Compound, Symmetry, System, Method, Remark, Result
orthorhombic SrSnS3, No. 62, "neutral sulfur vacancy (V_S), 4c position, (x, y, z) = (0.35, 0.25, 0.5), sulfur-rich environment", DFT-r2SCAN, -, formation energy E_f 1.9 eV
orthorhombic Ba5Si2N6, No. 19, "silicon vacancy (V_Si), lattice site 4a (0.19 0.38 0.15), host decomposition products as atomic reservoirs", r²SCAN with HSE06 band edges, -, E_form at the VBM (q = +4) -0.99 eV; E_form at the VBM (q = +3) -0.49 eV; E_form at the VBM (q = +2) -0.09 eV; E_form at the VBM (q = -1) 4.44 eV
ZnSc2O4 spinel, -, oxygen interstitial (O_i), DFT-HSE06, -, (+1/0) level relative to the valence band maximum 1.13 eV; (+1/0) level's depth below the conduction band minimum 3.75 eV; (0/-2) level relative to the valence band maximum 3.27 eV; (0/-2) level's depth below the conduction band minimum 1.61 eV
MgIn2SnAs4, I-42m, self-trapped electron, r²SCAN+rVV10, no self-trapped carrier was found, polaron self-trapping energy 0.00 eV